Calculated properties

At the Boltzmann equation in PET-OMat, on a structure that the potential relaxed and DFT didn't level, Mg2Mn3O8 in R-3m (temperature: 300) shows a MLIP-BTE ⟨κ_lat⟩ at 300 K of 19.10 W/m·K, a κph at 300 K along the most thermally conductive direction, from the BTE using a machine learning potential (MLP) of 21.91 W/m·K, a phonon thermal conductivity κph in the direction where it is lowest, from the Boltzmann equation with an ML potential at 300 K of 13.47 W/m·K, a highest-to-lowest directional ratio of lattice thermal conductivity κl at 300 K obtained by solving the BTE with a machine learning potential (MLP) of 1.63, a κL,avg (300 K, isotopically pure, BTE, MLIP) of 19.20 W/m·K and an average phonon linewidth as a percentage of frequency at 300 K from a BTE calculation with a machine learning potential (MLP) of 1.03 %.